Simulation summary

When Al(CH3CH(CH2)CH3)3 adsorbed on Al/Sc-terminated Al3Sc(111) precovered with 2.5 (Cp) per nm² (surface cell area 2.03 nm²) is calculated with optB88-vdW//rev-vdW-DF2 (remark: the same calculation in rev-vdW-DF2 missed its lab check on clean surfaces; it binds differently on the clean surface), the coverage-induced change in adsorption energy from the clean surface (positive if weaker) is 0.20 eV.

When an adsorbed hydrogen atom on an iridium (211) surface already bearing 2.2 acetylacetonate groups per square nanometer (1.82 nm² cell, acac: acetylacetonate) is calculated with RPBE//rev-vdW-DF2 (remark: the same calculation in rev-vdW-DF2 missed its lab check on clean surfaces; the clean surface's cell may differ in width), the coverage-induced change in adsorption energy from the clean surface (positive if weaker) is 0.35 eV.

We ran rev-vdW-DF2 on SiHI2 adsorbed on Si-terminated tetragonal MoSi2(112) precovered with 3.6 (Cp) per nm² (surface cell area 1.65 nm²) (remark: this method missed its lab check on clean surfaces; the layer rearranges into a higher form than its reference, and a lower one may exist; an adsorbed state may be short-lived; the search may have missed a lower arrangement of the layer; the clean surface's cell may differ in width) and found that its coverage-induced change in adsorption energy from the clean surface (positive if weaker) is 1.30 eV.

When Al(CH3)3 adsorbed on Al-terminated θ-CuAl2(001) precovered with 3.8 (Cp) per nm² (surface cell area 1.83 nm²) is calculated with RPBE//rev-vdW-DF2 (remark: the same calculation in rev-vdW-DF2 missed its lab check on clean surfaces; the surface itself rearranges; the search may have missed a lower arrangement of the layer; the clean surface's cell may differ in width; it binds differently on the clean surface), the coverage-induced change in adsorption energy from the clean surface (positive if weaker) is 0.22 eV.